Simulation summary

r2SCAN+rVV10, averaged at 300 K gives aluminum orthoarsenate (AlAsO4) (space group I41md) a mean hole effective mass mh* of 1.42 m0.